We ran r2SCAN meta-GGA on MgCdHg2Se4 (P-1) (-1.2% biaxial strain in the (010) plane) and found that its longest distance from Hg to its first shell of neighbours is 2.501 Å and its strain normal to the (010) plane is 0.931 %.

When ordered Hg₀.₆Zn₀.₄Se (Cm) (under uniaxial strain of +1% in the [100] direction) is calculated with r2SCAN meta-GGA, the longest distance from Hg to its first shell of neighbours is 2.683 Å and the mean transverse strain is -0.307 %.

We ran HSE06 hybrid DFT on MgHgS2 (Cm) (-1% biaxial strain in the (001) plane) and found that its longest distance from Hg to its first shell of neighbours is 2.564 Å and its strain normal to the (001) plane is 1.241 %.

When ordered HgSe₀.₆Te₀.₄ (Imm2) (at 2 GPa) is calculated with r2SCAN meta-GGA, the longest distance from Hg to its first shell of neighbours is 2.845 Å and the change in volume is -4.025 %.

We ran HSE06 hybrid DFT on Sr2HgAsSb (Cmc21) (+1% biaxial strain in the (001) plane) and found that its longest distance from Hg to its first shell of neighbours is 3.026 Å and its strain normal to the (001) plane is -0.799 %.

We ran r2SCAN meta-GGA on Cu₂HgGeSeTe₃ (Cm) ((001) in-plane biaxial strain of -2.4%) and found that its longest distance from Hg to its first shell of neighbours is 2.815 Å and its strain normal to the (001) plane is 3.033 %.

We ran r2SCAN meta-GGA on ordered HgS₀.₂Te₀.₈ (Imm2) ((010) in-plane biaxial strain of +3%) and found that its longest distance from Hg to its first shell of neighbours is 2.887 Å and its strain normal to the (010) plane is -2.519 %.

When wurtzite-stannite Ag₂HgSnSe₄ (under uniaxial strain of +2% in the [001] direction) is calculated with r2SCAN meta-GGA, the longest distance from Hg to its first shell of neighbours is 2.733 Å and the mean transverse strain is -0.719 %.

When HgGaCl₄ (P1̄) (under uniaxial strain of -2.4% in the [100] direction) is calculated with HSE06+D3, the longest distance from Hg to its first shell of neighbours is 2.574 Å and the mean transverse strain is 0.436 %.

When ordered Cd₀.₇₅Hg₀.₂₅S (Amm2) ((010) in-plane biaxial strain of -0.75%) is calculated with HSE06 hybrid DFT, the longest distance from Hg to its first shell of neighbours is 2.617 Å and the strain normal to the (010) plane is 0.899 %.

We ran HSE06 hybrid DFT on Ag₃AuHg₂O₈ (P1̄) (under uniaxial strain of +2% in the [100] direction) and found that its longest distance from Hg to its first shell of neighbours is 2.592 Å and its mean transverse strain is -0.683 %.

We ran HSE06 hybrid DFT on AgAu₃Hg₄S₄ (P1̄) ((100) in-plane biaxial strain of +1.5%) and found that its longest distance from Hg to its first shell of neighbours is 2.624 Å and its strain normal to the (100) plane is -0.971 %.

We ran HSE06 hybrid DFT on Cd₄ZnHgSe₅Te (Cm) (under uniaxial strain of -3% in the [001] direction) and found that its longest distance from Hg to its first shell of neighbours is 2.770 Å and its mean transverse strain is 1.105 %.

We ran HSE06+D3 on C12H10Cl2HgN2O4 (P-1) (-1.5% biaxial strain in the (001) plane) and found that its longest distance from Hg to its first shell of neighbours is 2.922 Å.